Q: What does ωB97M-V//ωB97X-D3(BJ) give for gaseous CF3CH=CHF (name: (E)-1,3,3,3-tetrafluoropropene) (remark: not checked against measurements; the ion is at best metastable)?
A: The VDE (anion) is 0.97 eV.

Task: estimate the PBE0-D3(BJ)//ωB97X-D3(BJ) result for gaseous Si(CH2tBu)F3 (name: trifluoro(neopentyl)silane) (remark: not checked against measurements; the ion is at best metastable).
Answer: VDE (anion) 1.75 eV

Task: estimate the ωB97M-V//ωB97X-D3(BJ) result for gaseous Mo(CO)(CNMe) (name: carbonyl(methyl isocyanide)molybdenum) (remark: not checked against measurements).
Answer: VDE (anion) 1.31 eV

Task: estimate the ωB97M-V//ωB97X-D3(BJ) result for gaseous CH2FCHF2 (name: 1,1,2-trifluoroethane) (remark: not checked against measurements; spin-contaminated; the ion is at best metastable).
Answer: vertical electron detachment energy of the weakly bound anionic fragment complex 3.91 eV

Task: estimate the ωB97M-V//ωB97X-D3(BJ) result for gaseous AgCl(PMe3) (name: chloro(trimethylphosphine)silver) (remark: not checked against measurements; the ion is at best metastable).
Answer: VDE (anion) 0.74 eV

Task: estimate the r²SCAN-D4//ωB97X-D3(BJ) result for gaseous Mo(EtCp)(NO) (name: (ethylcyclopentadienyl)(nitrosyl)molybdenum) (remark: not checked against measurements).
Answer: VDE (anion) 1.57 eV

Q: What does r²SCAN-D4//ωB97X-D3(BJ) give for gaseous SiF3(OEt) (name: ethoxytrifluorosilane) (remark: not checked against measurements; the ion is at best metastable)?
A: The VDE (anion) is 1.80 eV.

Q: What does r²SCAN-D4//ωB97X-D3(BJ) give for gaseous AuCl(PMe3) (name: chloro(trimethylphosphine)gold) (remark: not checked against measurements; the ion is at best metastable)?
A: The vertical electron detachment energy of the weakly bound anionic fragment complex is 2.71 eV.

Task: estimate the B2GP-PLYP-D3(BJ)//ωB97X-D3(BJ) result for gaseous Rh(PF3)2 (name: bis(trifluorophosphine)rhodium) (remark: not checked against measurements; an electronic state is unsure).
Answer: VDE (anion) 3.73 eV

Task: estimate the ωB97M-V//ωB97X-D3(BJ) result for gaseous TaOF (name: fluorooxotantalum) (remark: not checked against measurements; spin-contaminated; lacks the spin-orbit correction).
Answer: VDE (anion) 1.74 eV

Task: estimate the CCSD(T)//ωB97X-D3(BJ) result for gaseous (CH2SiCl2)2 (name: 1,1,3,3-tetrachloro-1,3-disilacyclobutane) (remark: not checked against measurements).
Answer: VDE (anion) 2.76 eV

Task: estimate the B2GP-PLYP-D3(BJ)//ωB97X-D3(BJ) result for gaseous RhOBr2 (name: dibromooxorhodium) (remark: not checked against measurements; spin-contaminated).
Answer: VDE (anion) 4.46 eV

Q: What does PBE0-D3(BJ)//ωB97X-D3(BJ) give for gaseous GeMe3Cl (name: chlorotrimethylgermane) (remark: not checked against measurements; the ion is at best metastable)?
A: The vertical electron detachment energy of the weakly bound anionic fragment complex is 3.29 eV.

Task: estimate the PBE0-D3(BJ)//ωB97X-D3(BJ) result for gaseous RuF3Cl (name: chlorotrifluororuthenium) (remark: not checked against measurements).
Answer: VDE (anion) 4.48 eV

Task: estimate the CCSD(T)//ωB97X-D3(BJ) result for gaseous IrI4 (name: iridium tetraiodide) (remark: not checked against measurements; a ground state's spin is unsure; probably a little low, as the bonds to iodine come out too short).
Answer: VDE (anion) 4.13 eV

Task: estimate the PBE0-D3(BJ)//ωB97X-D3(BJ) result for gaseous Al(OH2) (name: aquaaluminium) (remark: not checked against measurements).
Answer: VDE of the anion after isomerisation 1.23 eV